First-principles data

Task: estimate the LAK on r²SCAN geometries result for cubic BN (F-43m) doped with Sn on 1.56% of the B sites (1.3×10²¹ cm⁻³) (without spin-orbit coupling, periodic arrangement of neutral dopant atoms, undoped bulk r2SCAN cell dimensions) (remark: not checked against measurements).
Answer: Fermi energy measured from the bottom of the conduction band 0.440 eV

Task: estimate the r²SCAN with HSE06 band edges result for cobalt at the aluminum position in Al3 As4 In1 (space group P-43m) (ordered alloy, elemental reference states for all atomic chemical potentials) (remark: not checked against measurements).
Answer: defect formation energy with EF halfway between the VBM and CBM 1.77 eV and energetically most favorable charge state, Fermi level halfway between VBM and CBM -1 e

Q: What does PBEsol ΔSCF on r²SCAN+rVV10 geometries give for a surface Ta atom (bonded to 5 N and H, and to C of the adsorbate; 0.7 Å below the adsorbate-free surface's top heavy atom) beside intact adsorbed Pt(MeCp)Me3 on clean cubic TaN(100) in a distorted geometry (adsorbed at a surface density of 0.65 × 10¹⁴ per cm²) (remark: its lab check passed, but had no case like this; the thin slab distorts; the surface is metastable, as it has a lower form; partly dissociated, with a bond stretched by over 18%; the slab is probably too thin, so it may be 0.4 eV off; its calibration, in a metal, may not carry over)?
A: The Ta 4f7/2 binding energy (referenced to the Fermi level, calibrated to one measured line) is 23.87 eV.

Q: What does HSE06 on r²SCAN geometries give for an In atom (neighbours O at 2.11, 2.13, 2.14, 2.15 and 2.18 Å; nearest metal Zn at 3.11 Å; 7.48 Å from the defect) at an O vacancy holding one H (charge 0; as H on metal; the missing O was bonded to 2 In and 1 Zn; nearest metals Zn at 1.8 Å, In at 1.8 Å, In at 3.3 Å, Ga at 3.5 Å and In at 3.5 Å) in amorphous phase of In-Ga-Zn-O with 4:2:3 cation stoichiometry (remark: not checked against measurements; a learned potential made the glass; it may ionize in a larger cell; this method's Ga and In couplings were 30 to 70% too small in two measured radicals; the isotropic part lacks core polarization; this form is never the stable one in HSE06)?
A: The Fermi contact term for ¹¹⁵In is 94.0 MHz, the A_min(¹¹⁵In) (hyperfine principal value of smallest magnitude) is 92.0 MHz, the ¹¹⁵In A-tensor principal value (middle by absolute value) is 92.0 MHz and the largest-magnitude principal value of the ¹¹⁵In hyperfine tensor is 99.0 MHz.

Task: estimate the rev-vdW-DF2 result for the reaction MoO2I2* → MoO2I* + I* on Mo(110) precovered with 10.7 NH per nm² (1.12 nm² cell) (remark: this method missed its lab check on clean surfaces' barriers; the layer rearranges into a higher form than its reference, and a lower one may exist).
Answer: activation energy (Ea) relative to the adsorbed reactant state 1.05 eV, apparent activation energy relative to the gas-phase reactant -1.95 eV and coverage-induced shift of the transition-state energy from its clean-surface value, both relative to the gas phase 3.98 eV

Task: estimate the r2SCAN result for an O atom (of a hydroxyl; neighbours Ga at 1.91 Å (which has 4 O), In at 2.23 Å (6 O); H at 0.995 Å; 1.0 Å from the defect) at interstitial H (charge -1; as a hydroxyl; nearest metals Ga at 2.3 Å, In at 2.7 Å, In at 2.8 Å, In at 2.9 Å and In at 3.1 Å) in amorphous In-Ga mixed oxide with a molar In-to-Ga ratio of 3:1 (remark: not checked against measurements; a learned potential made the glass; metals trap two of the electrons, and in HSE06 such forms are almost never as stable as charge +1; includes a lasting rearrangement of the glass; without the cell's charged background, about 0.2 eV higher per unit of positive charge; with the core hole its sign may differ).
Answer: initial-state ΔBE(O 1s) vs. the O mean in the defect-free film -0.08 eV and initial-state ΔBE(O 1s) vs. the same atom without the defect -0.65 eV

Task: estimate the r2SCAN result for Ca on Hf's site next to interstitial F in monoclinic HfO2 (space group P21/c) (net spin 1 μB at charge -2 and 0 μB at charge -3, in a metastable form at charge -3) (remark: one charge is never the lowest (negative U); such values missed their lab check).
Answer: effective harmonic phonon energy of the q = -2 potential energy curve in the -2/-3 configuration coordinate diagram 31 meV, reorganisation energy λ for q = -3, starting at the q = -2 equilibrium geometry 1.68 eV, mean number of phonons emitted (Huang–Rhys factor) on relaxing in charge state -3 from the charge -2 geometry 48, effective harmonic phonon energy of the q = -3 potential energy curve in the -2/-3 configuration coordinate diagram 31 meV and emission linewidth at 0 K for electron capture by the -2 charge state 0.64 eV

Task: estimate the transition-state theory on HSE06-D3(BJ)//r²SCAN+rVV10 result for the reaction Ga(C2H5)3(g) → Ga(C2H5)2* + C2H5* (dissociative adsorption; Ga(C2H5)2 goes to the Sb atom and C2H5 to the Ga atom) at two bonded surface atoms (bare Ga and bare Sb) on clean (110) surface of GaSb (surface supercell of 1.58 nm²) (remark: r2SCAN+rVV10 missed its lab check on barriers).
Answer: log10 k (s⁻¹) for barrier crossing from the adsorbed state, 400 °C 9.3, log10 k (s⁻¹) for barrier crossing from the adsorbed state, 550 °C 9.8 and log10 k (s⁻¹) for barrier crossing from the adsorbed state, 700 °C 10.2

Task: estimate the LDA result for the planar-constrained layered hexagonal phase of Al0.75Sc0.25N with 4.17% of the cations replaced by Hf and 4.17% of the anions by C (stress-free, Al34Sc12Hf2C2N46 SQS supercell, one configuration) (remark: not checked against measurements).
Answer: a-axis lattice constant 3.392 Å and cell length c 4.257 Å

Q: What does HSE06 on r²SCAN geometries give for an In atom (bonded to 6 O at 2.09 to 2.62 Å) in amorphous In-Ga mixed oxide with a molar In-to-Ga ratio of 1:2 (pristine structure from quench run 3) (remark: such values missed their lab check, which had only other elements; a learned potential made the glass)?
A: The ¹¹⁵In NMR quadrupolar coupling parameter C_Q is 284 MHz.

Task: estimate the r2SCAN result for a Zn atom (neighbours O at 1.89, 1.95 and 2.23 Å; nearest metal Zn at 2.74 Å; 4.93 Å from the defect) at an O vacancy holding one H (charge 0; as H on metal; the missing O was bonded to 1 In and 3 Zn; nearest metals Zn at 1.8 Å, Zn at 1.9 Å, In at 2.1 Å, Zn at 2.3 Å and Zn at 3.4 Å) in low-density a-InGaZnO4 model with ρ = 4.75 g·cm⁻³ (remark: a learned potential made the glass; this form is never the stable one in HSE06).
Answer: l = 0 component of the spin population in the atom's PAW augmentation sphere 0.038 electrons, p component of the local spin magnetization in the PAW sphere 0.039 electrons and nd↑ − nd↓ in the atom's PAW sphere 0.019 electrons

Q: What does DD-r²SCAN give for Fe on Ga's site next to Ge on Ga's site in wurtzite GaN (space group P63mc) (in its lowest form at each charge) (remark: not checked against measurements)?
A: The charge-state +1 relaxation volume, Fermi level pinned to the valence band edge is 0.3 Å^3, the relaxation volume in charge state +1 with the Fermi level at the conduction band minimum is 6.3 Å^3, the ∂E^f/∂ε_biax, (001) plane, tensile ε > 0, q = +1, EF = VBM is -36 meV/%, the strain derivative of the defect formation energy for uniaxial stress along [100] (tensile strain positive), charge state +1, EF at the VBM, minimum over defect orientations is -13 meV/% and the max ∂E_form/∂ε for [100] uniaxial stress, tension positive, maximum taken over orientations, charge state q = +1, εF = VBM is -10 meV/%.

Q: What does LAK on r²SCAN geometries give for an O atom (bonded to 2 In and 2 Zn; 3.90 Å from the defect) at interstitial H (charge +1; as a hydroxyl; nearest metals Zn at 2.4 Å, Zn at 2.4 Å, Zn at 2.5 Å, In at 2.7 Å and Zn at 2.7 Å) in amorphous In-Zn oxide (In:Zn = 1:5) (remark: such values missed their lab check; a learned potential made the glass)?
A: The C_Q (e²qQ/h) of ¹⁷O is 4.47 MHz.

Q: What does r²SCAN+rVV10//rev-vdW-DF2 give for the reaction Ti(CH3CH(CH3)O)4* → Ti(CH3CH(CH3)O)3* + CH3CH(CH3)O* on Si-terminated C54-TiSi2(111) precovered with 7.7 CH3 per nm² (A = 1.82 nm²) (remark: the same calculation in rev-vdW-DF2 missed its lab check on clean surfaces' barriers; the surface itself rearranges; the layer rearranges into a higher form than its reference, and a lower one may exist; a lower path, on which other bonds change too, may exist; it binds differently on the clean surface)?
A: The coverage-induced shift of the transition-state energy from its clean-surface value, both relative to the gas phase is 2.58 eV.

Task: estimate the HSE06 on r²SCAN geometries result for an O atom (bonded to 3 In and 1 Zn; 3.39 Å from the defect) at interstitial H (charge -1; as a hydroxyl; nearest metals In at 2.5 Å, Zn at 2.5 Å, In at 2.6 Å, In at 2.7 Å and In at 3.0 Å) in amorphous In-Zn mixed oxide with a molar In-to-Zn ratio of 2:1 (remark: such values missed their lab check; a learned potential made the glass; it may ionize in a larger cell; metals trap two of the electrons, and in HSE06 such forms are almost never as stable as charge +1).
Answer: C_Q (e²qQ/h) of ¹⁷O -1.86 MHz

Task: estimate the PBE0-D3(BJ) on r²SCAN+rVV10 geometries result for the reaction Se-Se + HBr → Se-Br + H-Se of one molecule with one Se-Se bond in a-GeSe2 (at one 2.41 Å bond picked for a low transition state, with the attacked Se bonded to 1 Ge and 1 Se, and the leaving Se to 1 Ge and 1 Se at an angle of 86° to the bond) (remark: not checked against measurements; a learned potential made the glass).
Answer: energy of the pre-reaction complex relative to the gas-phase molecule and the bare glass -0.40 eV